Calculated properties

r2SCAN meta-GGA gives the Rb1 S4 Zr2(201) surface (P21/m) a surface energy of 0.38 J/m².